First-principles data

Q: What does r2SCAN+rVV10 give for the flat-layered hexagonal phase of GaN, with out-of-plane buckling not allowed (+2% biaxial strain relative to the wurtzite phase's (0001) plane)?
A: The volume per cation site is 22.09 Å³, the c/a ratio is 1.500 and the mean in-plane stress (positive if tensile) is -8.4 GPa.

Task: estimate the r2SCAN+rVV10 result for zinc and zirconium co-doped GaN, hexagonal BN-like polymorph with planarity enforced, 12.5% and 12.5% of cation sites respectively (relaxed lattice parameters and positions (zero stress), one Ga36Zn6Zr6N48 SQS, no configurational averaging) (remark: the same calculation in HSE06 missed its lab check).
Answer: calculated band gap (counting any defect levels) 1.34 eV